compound & symmetry & system & functional & remark & result \\
\hline
NH₃-facilitated splitting of the Si–N linkage of Si(NH₂)₂(OH)-NHSiH₃ (a molecular model of silicon nitride) by water in aqueous media & - & with 3 extra explicit water molecules and 1 M etchant, via an associative route & LC-ωPBE-D3(BJ)/SMD//B3LYP-D4 & this method missed its lab check; the change with temperature is unreliable; ωB97M-V's Si-N barriers are far below those from measured etch rates & log10 of the per-bond transition state theory rate in s⁻¹ at 80 °C in 1 M etchant 3.2 \\
clean W(110) surface & - & pentakis(dimethylamido)tantalum adsorbed on a full inhibitor layer of butanethiol (bound by BuSH → C4H9* + S* + ½ H2; 2.7 per nm²), less one molecule per cell,, supercell area of 1.48 nm² & transition-state theory on r²SCAN+rVV10 & not checked against measurements; the inhibitors move aside, over an unknown barrier; with estimated vibrations & Arrhenius E_des for intact molecular desorption at 250 °C 1.12 eV; lg(A/s⁻¹) for desorption of the undissociated molecule, T = 250 °C 19.6; decadic logarithm of the molecular desorption rate constant in s⁻¹ at 150 °C 6.3; decadic logarithm of the molecular desorption rate constant in s⁻¹ at 250 °C 8.9; decadic logarithm of the molecular desorption rate constant in s⁻¹ at 350 °C 10.6 \\
polar orthorhombic ZrO₂ (space group 29) with a cation-site Ti fraction of 6.25% & - & stress-free, Zr₃₀Ti₂O₆₄ SQS supercell, one configuration & DFT-r2SCAN & not checked against measurements & ⟨ε∞⟩ 5.13 \\
formation of [Hf(C₃H₆NO₂)(OH)₃(H₂O)] from [Hf(OH)₄(H₂O)₂] and C₃H₇NO₂ in aqueous solution with release of 2 H₂O & - & ligand, in any protonation state: β-alaninate & ωB97M-V/SMD//B3LYP-D4 with no outer waters & not checked against measurements, and ωB97M-V/SMD's mean absolute error on binding constants is 8.1 log units & log10 equilibrium constant (25 °C) 5.5; standard-state reaction Gibbs free energy (25 °C) -31.1 kJ mol⁻¹ \\
RuCp2 adsorbed on amorphous Al2O3 with 7.2 OH per nm² & - & adsorbed without dissociation, 0.90/nm² & RPBE-D3//r²SCAN+rVV10 & not checked against measurements; one small patch, and a learned potential made the glass; the surface is metastable, as it has a lower form & adsorbate binding energy Eb (more negative = stronger binding) -0.87 eV \\
Si & Fd-3m & Pt on Si's site at the 90° Shockley partial, Burgers vector 1/6⟨112⟩, line along ⟨110⟩, glide plane (111), core structure: glide set, with the double-period reconstruction, one defect per 15.4 Å of line & DFT-r2SCAN & not checked against measurements & (+1/0) transition level above the bulk valence band maximum for the defect in bulk material 0.25 eV; (0/-1) transition level above the bulk valence band maximum for the defect in bulk material 0.66 eV \\
non-crystalline In–Ga–Zn oxide with [In]:[Ga]:[Zn] = 1:1:4 & - & O atom (neighbours Zn at 1.87 Å (which has 4 O), Zn at 1.94 Å (5 O), Zn at 2.03 Å (6 O), Ga at 2.04 Å (5 O)), pristine, quenched model 3, 1 eV broadening, energies calibrated against the measured ZnO peak & r²SCAN with a full core hole & not checked against measurements; a learned potential made the glass & maximum cross-section σ_max of the 1st of 4 O K-edge absorption peaks 1.03 Mb; oxygen K-edge photoabsorption cross section at peak 2 of 4 1.00 Mb; photoabsorption cross-section σ at the 3rd of 4 O K-edge peaks 0.64 Mb; absolute height of the 4th of 4 oxygen K-edge XAS peaks 0.47 Mb \\
non-crystalline In–Ga–Zn oxide with [In]:[Ga]:[Zn] = 3:1:1 & - & O atom (bonded to 3 In and 1 Zn; 3.74 Å from the defect) at interstitial H (charge +1; as a hydroxyl; nearest metals In at 2.5 Å, Zn at 2.6 Å, In at 2.8 Å, In at 2.8 Å and Zn at 2.8 Å) & DFT-r2SCAN & such values missed their lab check; a learned potential made the glass; includes a lasting rearrangement of the glass & ¹⁷O quadrupole coupling constant (C_Q) -2.16 MHz; ηQ 0.67 \\